Formula	Symmetry	System	Theory	Remark	Result
amorphous HfO₂ with 6.7 OH per nm², then with OH replaced by F at 6.7 per nm²	-	recoil ejection of HfF from the surface, kick along the outward normal to the group HfF as a whole with ligands that it shared with its neighbours, which has 4 Hf-O, 2 Hf-F and 1 F-Hf bonds to the surface and whose Hf lies 3.49 Å below the highest atom, 1.19 nm² cell at 0 K, one trajectory after a recoil of 25.7 eV, the departing fragment being the kicked atoms with any ligands that hung on them, less any that have broken away	r2SCAN molecular dynamics	a learned potential made the glass	force opposing the fragment's departure at 237.01 fs 3.12 eV/Å; force opposing the fragment's departure at 269.33 fs -0.65 eV/Å; force opposing the fragment's departure at 302.95 fs 1.06 eV/Å
dried amorphous SiO2, with strained, exposed Si and 1.4 free OH per nm²	-	reaction O-H* + SiH3(NiPr2) → O-SiH3* + HNiPr2 (first ligand exchange), 1.45 nm² cell	r2SCAN+rVV10	one patch of a glass that a learned potential made; charges from the smooth valence density	Bader atomic charge on the reacting O centre at the saddle point -1.54 e; Bader atomic charge on the reacting H centre at the saddle point 0.55 e; Bader atomic charge on the reacting Si centre at the saddle point 2.70 e; Bader atomic charge on the reacting N centre at the saddle point -1.40 e
diamond cubic Si	Fd-3m	In on Si's site next to Se on Si's site, charge 0, spin 1/2, about C3v symmetry, nucleus: Si with 4 Si at 2.36 Å, 3.71 Å from the atom with the most spin, mean of 6 alike	DD-PBE0 on HSE06 geometries	probably depends on the cell's size; the isotropic part lacks core polarization	²⁹Si isotropic hyperfine coupling constant -16.1 MHz; b(²⁹Si) (A∥ = a + 2b) -0.81 MHz
H₂O* → OH* + H* on Ru(0001) with 1.3 2,3-dimethylbutadiene molecules per nm² preadsorbed	-	1.59 nm² cell, dmbd: 2,3-dimethylbutadiene	rev-vdW-DF2	not checked against measurements	reaction energy for separately adsorbed reactants and products -0.46 eV